[GGA-PBEsol] zinc-blende boron monophosphide in F-43m, no. 216, Sn at the B position, q = +1 (remark: from a small supercell, whose images affect the defect strongly): distance between Sn and its 4 nearest P neighbours = 2.32 angstrom, spring constant along the Sn–P axis for each of the 4 nearest P atoms = 15.4 eV/Å²